Computed values

RPBE on r2SCAN geometries gives RuSi [Pm-3m] a ΔE_f of -0.60 eV/atom. When RuSi (phase not stated) is measured, the formation enthalpy is -67 kJ/mol (298 K).

RPBE on rescaled r2SCAN geometries predicts that Ta5N6 [P63/mcm] has a ΔE_f of -0.93 eV/atom.